According to r2SCAN+rVV10, AuBr₈Na₆ [I4/mmm] has an Au–Br nearest-neighbor distance of 2.61 angstrom and a Na–Br nearest-neighbor distance of 2.90 angstrom. According to r2SCAN meta-GGA, Al₈Au₃Ca₃ [C2/m] has an Au–Al nearest-neighbor distance of 2.58 angstrom, a nearest-neighbour spacing d(Al–Al) of 2.67 angstrom, a Ca–Al nearest-neighbor distance of 3.05 angstrom and a Ca–Au nearest-neighbor distance of 3.17 angstrom. According to r2SCAN+U, NiO₂Sb [C222₁] has a Sb–O nearest-neighbor distance of 2.00 angstrom and a Ni–O nearest-neighbor distance of 2.04 angstrom. At the r2SCAN meta-GGA level, ordered Ta₂W₀.₅Mo₀.₅ [P4/mmm] shows a Ta–Mo nearest-neighbor distance of 2.77 angstrom and a Ta–W nearest-neighbor distance of 2.78 angstrom. According to r2SCAN meta-GGA, F₃PdTl [Pm3̄m] has a Pd–F nearest-neighbor distance of 2.15 angstrom and a Tl–F nearest-neighbor distance of 3.04 angstrom. At the r2SCAN meta-GGA level, Hf₃Rh₄Y [R3̄m] shows a Hf–Rh nearest-neighbor distance of 2.61 angstrom and an Y–Rh nearest-neighbor distance of 3.05 angstrom. At the r2SCAN meta-GGA level, Nb₃Sb₂V₃ [R32] shows a Nb–V nearest-neighbor distance of 2.56 angstrom and a V–Sb nearest-neighbor distance of 2.81 angstrom. At the r2SCAN meta-GGA level, Ta13W3 [Amm2] shows a Ta–W nearest-neighbor distance of 2.79 angstrom and a nearest-neighbour spacing d(W–W) of 2.80 angstrom. At the r2SCAN meta-GGA level, La₂Pt₃Si₄Tc [P4̄m2] shows a Pt–Si nearest-neighbor distance of 2.45 angstrom, a Tc–Si nearest-neighbor distance of 2.46 angstrom and a La–Si nearest-neighbor distance of 3.23 angstrom. At the r2SCAN+rVV10 level, C21H15N3O [P-1] shows a C–H nearest-neighbor distance of 1.08 angstrom, a C–N nearest-neighbor distance of 1.30 angstrom, a C–O nearest-neighbor distance of 1.36 angstrom and a nearest-neighbour spacing d(C–C) of 1.37 angstrom. At the r2SCAN meta-GGA level, AmLiSe₂ [R3̄m] shows a Li–Se nearest-neighbor distance of 2.88 angstrom and an Am–Se nearest-neighbor distance of 2.91 angstrom. At the r2SCAN+rVV10 level, Cs₃I₆K₂Rb [C2/m] shows a K–I nearest-neighbor distance of 3.54 angstrom, a Rb–I nearest-neighbor distance of 3.62 angstrom and a Cs–I nearest-neighbor distance of 3.77 angstrom.